First-principles data

Formula & Symmetry & Theory & Result & expt. \\
\hline
CsAuTe & Pmma & r²SCAN+rVV10 & ρ$_{calc}$ 6.51 g/cm^3; energy relative to competing phases -57 meV atom⁻¹; cohesive energy E$_c$ 3.16 eV per atom & - \\
La$_2$PBr$_2$ & P$\bar{3}$m1 & optB86b-vdW & ρ$_{calc}$ 4.99 g/cm^3; energy relative to competing phases -14 meV atom⁻¹; DOS at E$_F$ 0.36 per eV per atom & - \\
PdH & P4$_2$/mmc & DFT (r2SCAN) & ρ$_{calc}$ 9.53 g/cm^3; energy relative to competing phases -35 meV atom⁻¹; cohesive energy E$_c$ 3.32 eV per atom; DOS at E$_F$ 0.26 per eV per atom & PdH (Fm-3m): cohesive energy = 3.29 eV per atom \\
CaLu$_2$H$_4$O$_2$ & Imm2 & DFT (r2SCAN) & ρ$_{calc}$ 6.65 g/cm^3; cohesive energy E$_c$ 4.71 eV per atom & - \\
NaTa(BO$_3$)$_2$ & R$\bar{3}$ & DFT (r2SCAN) & ρ$_{calc}$ 4.88 g/cm^3; energy relative to competing phases 20 meV atom⁻¹; cohesive energy E$_c$ 6.58 eV per atom & - \\
Rb$_2$ScNpO$_6$ & Fm$\bar{3}$m & DFT (r2SCAN) & ρ$_{calc}$ 6.25 g/cm^3; energy relative to competing phases 63 meV atom⁻¹; cohesive energy E$_c$ 5.49 eV per atom & - \\
BiPtBr & P4/nmm & r²SCAN+D4 & ρ$_{calc}$ 10.53 g/cm^3; energy relative to competing phases 82 meV atom⁻¹; DOS at E$_F$ 0.33 per eV per atom & - \\
LiGeAs & R3m & HSE06+D3 & ρ$_{calc}$ 4.60 g/cm^3 & - \\